Simulation summary

According to DFT-r2SCAN, PtPdAgGa (P4mm) has a DOS within ~0.4 eV of EF of 0.253 states/eV per atom.
At the EV93 level, neutral Re on the Sc site (next to 12 Re, 1 Sc and 3 U) in Re8 Sc3 U1 (No. 156) (supercell of 36 atoms) shows a DOS within ~0.4 eV of EF of 1.019 states/eV per atom, a spin polarization near the Fermi level of 10.06 %, a total spin magnetic moment of the cell of 4.293 μB and a largest atomic spin magnetic moment of 1.205 μB.
According to DFT-PBEsol, Co substituting for Y in cubic double perovskite Ba2YMoO6 (sublattice concentration 1/4) has a DOS within ~0.4 eV of EF of 0.336 states/eV per atom, a spin polarization near the Fermi level of -10.79 %, a total spin magnetic moment of the cell of 1.555 μB and a largest atomic spin magnetic moment of 2.276 μB.
According to SOGGA, neutral Te on the Sn site in La4 P1 Sn1 Te2 (No. 10) (supercell of 32 atoms) has a DOS within ~0.4 eV of EF of 0.429 states/eV per atom.
At the DFT-HSE06 level, I substituting for Te in Bi1 Sr4 Te3 (No. 221) (sublattice concentration 1/12) shows a DOS within ~0.4 eV of EF of 0.431 states/eV per atom.
At the AM05 level, Na substituting for Al in Pt3Al (Pm-3m) (1 in 8) shows a DOS within ~0.4 eV of EF of 0.647 states/eV per atom.
At the DFT-PBEsol level, Ga3 Hf1 Tl6 Zr2 (No. 69) shows a DOS within ~0.4 eV of EF of 0.385 states/eV per atom, a shear modulus (VRH average) of 42.82 GPa, an aggregate Young's modulus Y (VRH) of 110.0 GPa, a frequency of the highest optical mode at Γ in the computed cell of 173.4 cm^-1, a ΔH_mix relative to ZrTl2Ga (I4/mmm) and HfTl2Ga (I4/mmm) of -0.523 meV atom⁻¹ and a ν_VRH of 0.284.
At the DFT-r2SCAN level, Fe2 Pd5 Pt1 (No. 139) shows a DOS within ~0.4 eV of EF of 0.714 states/eV per atom, a spin polarization near the Fermi level of -42.46 %, a largest atomic spin magnetic moment of 3.569 μB, a M_orb for the most magnetic atomic species of 0.064 μB and a ΔH_mix relative to FePd3 (Pm-3m) and FePt3 (Pm-3m) of -8.548 meV atom⁻¹.
According to DFT-r2SCAN, Mn substituting for Mo in Al1 Mo1 Ni2 (No. 123) (sublattice concentration 1/8) has a DOS within ~0.4 eV of EF of 0.700 states/eV per atom, a spin polarization near the Fermi level of -4.31 %, a total spin magnetic moment of the cell of 3.271 μB and a largest atomic spin magnetic moment of 3.677 μB.
At the v2-sregTM level, VRu3Si2 (P4/mmm) shows a DOS within ~0.4 eV of EF of 0.479 states/eV per atom, a spin polarization near the Fermi level of 15.52 % and a largest atomic spin magnetic moment of 0.737 μB.
According to vdW-DF2, O1 Zr3 (No. 182) has a DOS within ~0.4 eV of EF of 0.751 states/eV per atom.
According to r2SCAN+rVV10, Pt9 Sn1 Zr2 (No. 123) has a DOS within ~0.4 eV of EF of 0.236 states/eV per atom.